First-principles data

Hf2SnS2Se4 (P3m1), at 2 GPa | r2SCANh | calculated band gap 1.09 eV
Hf2Fe7 (C2/m), [100]–[010] shear strain: +3.38% | DFT-r2SCAN | mean distance to the nearest neighbour 2.509 Å | shortest distance from Fe to its first shell of neighbours 2.381 Å | longest distance from Fe to its first shell of neighbours 2.873 Å